Calculations on CaCdP2Sn (R-3m, no. 166) with DFT-r2SCAN yield a heat of formation of -0.6 eV/atom.
Calculations on Bi2Ga2Te5 (P-3m1, no. 164) with rev-vdW-DF2 yield a heat of formation of -0.2 eV/atom.
Calculations on BiOSc2 (P4/nmm, no. 129) with DFT-r2SCAN yield a heat of formation of -2.0 eV/atom.
With HSE06+D3, we obtain for Mg2PtSi (P63/mmc, no. 194) a heat of formation of -0.7 eV/atom.
Calculations on As6Ba3Cd5Mg (P31m, no. 157) with HSE06+D3 yield a heat of formation of -0.8 eV/atom.
Calculations on Ag2GeHgS4 (I-4, no. 82) with r²SCAN+rVV10 yield a heat of formation of -0.3 eV/atom.
With DFT-r2SCAN, we obtain for O12OsRe2W (R-3m, no. 166) a heat of formation of -1.7 eV/atom.
With r²SCAN+rVV10, we obtain for AgBeLiSiTe4 (I-4, no. 82) a heat of formation of -0.3 eV/atom.
With DFT-r2SCAN, we obtain for Ge4Nb5Tc (P4/m, no. 83) a heat of formation of -0.4 eV/atom.
With DFT-r2SCAN, we obtain for Au4Pt (I4/mmm, no. 139) a heat of formation of 0.0 eV/atom.
Calculations on Ag3NaS8Sc3Y (R-3m, no. 166) with DFT-r2SCAN yield a heat of formation of -1.6 eV/atom.
With DFT-r2SCAN, we obtain for BaMo4N5 (P4/mmm, no. 123) a heat of formation of -0.5 eV/atom.
Calculations on AlO3Sc (P63mc, no. 186) with DFT-r2SCAN yield a heat of formation of -3.5 eV/atom.
Calculations on AsIrS3 (Pnma, no. 62) with HSE06+D3 yield a heat of formation of -0.4 eV/atom.
Calculations on CoFeO2(OH)2 (C2/m) with r²SCAN+rVV10 yield a heat of formation of -1.3 eV/atom.
Calculations on BaO6TaTiTl (R3m, no. 160) with r²SCANh yield a heat of formation of -2.9 eV/atom.
With DFT-r2SCAN, we obtain for BiPb (P63/mmc, no. 194) a heat of formation of 0.1 eV/atom.
With DFT-r2SCAN, we obtain for C2Y3 (R-3m, no. 166) a heat of formation of -0.4 eV/atom.
Calculations on B4DyNb (P6/mmm, no. 191) with DFT-PBEsol yield a heat of formation of -0.8 eV/atom.
With DFT-r2SCAN, we obtain for Ba9Mn7O21 (R-3c) a heat of formation of -2.6 eV/atom.
With DFT-PBEsol, we obtain for HfMg2N6Zr3 (C2/m, no. 12) a heat of formation of -1.7 eV/atom.
With r²SCAN+rVV10, we obtain for K3SbTe3 (P213) a heat of formation of -0.9 eV/atom.
With DFT-r2SCAN, we obtain for C6MoScTi2W2 (P63/mmc, no. 194) a heat of formation of -0.6 eV/atom.
With r²SCAN+U, we obtain for Al2MgMnO6 (R3, no. 146) a heat of formation of -2.9 eV/atom.